Computed values

An I atom (in BI; bonded to B) of reacted BI3 (split into BI (on Cu) and 2 × I (on Cu)) on bare Cu(111) surface (surface coverage 1.14 nm⁻²) was studied in r2SCAN on r2SCAN+rVV10 geometries (remark: other products may be lower), where its Bader charge on I in the ground state equals -0.26 e, its Bader charge on I in the core-hole state, including the charge of the hole equals 0.02 e and its adsorbate Bader electron gain in the core-hole state (overstates charge transfer) equals 0.88.
An I atom (in H2ISi; bonded to Si, and to La of the surface) of reacted SiH2I2 (split into H2ISi (on La and O) and I (on La)) on unfunctionalized (0001) face of hexagonal La2O3 (surface coverage 0.83 nm⁻²) was studied in r2SCAN on r2SCAN+rVV10 geometries (remark: other products may be lower; a little less sure, as it converged slowly), where its Bader charge on I in the core-hole state, including the charge of the hole equals 0.11 e and its adsorbate Bader electron gain in the core-hole state (overstates charge transfer) equals 0.16.
Within r2SCAN on r2SCAN+rVV10 geometries, an I atom (in I3Ti; bonded to Ti) of reacted TiI4 (split into I3Ti (on Hf and O) and I (on Hf)) on clean (-111)-oriented monoclinic HfO2 surface (surface coverage 0.76 nm⁻²) (remark: other products may be lower) is found to have a Bader charge on I in the ground state of -0.50 e, a Bader charge on I in the core-hole state, including the charge of the hole of 0.12 e and an adsorbate Bader electron gain in the core-hole state (overstates charge transfer) of 0.31.